DFT results

## Sm(NH<sub>2</sub>SO<sub>3</sub>)<sub>3</sub>·2H<sub>2</sub>O (space group P-1)
r2SCAN+rVV10 results
remark: 4f levels left out
layer electron affinity: 1.11 eV
layer thickness between outermost nuclei: 7.33 Å
layer spacing in the crystal: 7.86 Å
shortest contact between layers: 1.82 Å

## SrTeO<sub>3</sub>·H<sub>2</sub>O (space group P2<sub>1</sub>/c)
r2SCAN+rVV10 results
layer electron affinity: 1.85 eV
layer thickness between outermost nuclei: 5.31 Å
layer spacing in the crystal: 7.30 Å
shortest contact between layers: 1.73 Å

## RaPbF<sub>4</sub> (space group P4/nmm)
r2SCAN+rVV10 results
layer electron affinity: 0.73 eV
layer thickness between outermost nuclei: 8.28 Å
layer strain when freed: -1.0 %
layer spacing in the crystal: 10.25 Å
shortest contact between layers: 3.36 Å

## TlSb<sub>3</sub>F<sub>18</sub> (space group P-3)
r2SCAN+rVV10 results
layer electron affinity: 7.66 eV
layer thickness between outermost nuclei: 7.06 Å
layer strain when freed: -0.6 %
layer spacing in the crystal: 8.49 Å
shortest contact between layers: 2.81 Å

## FeRe<sub>2</sub>O<sub>8</sub> (space group C2/m)
r2SCAN+U+rVV10 results
layer electron affinity: 4.88 eV
layer net moment: 4 μB per formula unit
layer thickness between outermost nuclei: 6.68 Å
layer spacing in the crystal: 5.53 Å
shortest contact between layers: 2.89 Å

## GeI<sub>2</sub> (space group P6<sub>3</sub>mc)
r2SCAN+rVV10 results
layer electron affinity: 3.59 eV
layer thickness between outermost nuclei: 3.50 Å
layer strain when freed: 0.0 %
layer spacing in the crystal: 6.92 Å
shortest contact between layers: 4.20 Å

## SrHI (space group P4/nmm)
r2SCAN+rVV10 results
layer electron affinity: 2.36 eV
layer thickness between outermost nuclei: 5.80 Å
layer strain when freed: -1.5 %
layer spacing in the crystal: 8.38 Å
shortest contact between layers: 4.14 Å

## Au<sub>2</sub>GeS<sub>3</sub> (space group Cmc2<sub>1</sub>)
r2SCAN+rVV10 results
layer electron affinity: 4.01 eV
layer thickness between outermost nuclei: 3.81 Å
layer spacing in the crystal: 5.76 Å
shortest contact between layers: 3.48 Å

## MnTiS<sub>4</sub> (space group P2/m)
r2SCAN+rVV10 results
layer electron affinity: 5.66 eV
layer thickness between outermost nuclei: 2.80 Å
layer strain when freed: 0.0 %
layer spacing in the crystal: 5.88 Å
shortest contact between layers: 3.62 Å

## SnGe<sub>6</sub>Te<sub>8</sub> (space group R-3)
r2SCAN+rVV10 results
layer electron affinity: 4.95 eV
layer thickness between outermost nuclei: 3.33 Å
layer strain when freed: -0.7 %
layer spacing in the crystal: 5.65 Å
shortest contact between layers: 3.79 Å

## MnSb2F12 (space group P-1)
r2SCAN+U+rVV10 results
layer electron affinity: 5.59 eV
layer thickness between outermost nuclei: 6.82 Å
layer spacing in the crystal: 9.19 Å
shortest contact between layers: 2.82 Å

## ZrS<sub>2</sub> (space group R-3m)
r2SCAN+rVV10 results
layer electron affinity: 5.27 eV
layer thickness between outermost nuclei: 2.88 Å
layer strain when freed: 0.0 %
layer spacing in the crystal: 5.93 Å
shortest contact between layers: 3.66 Å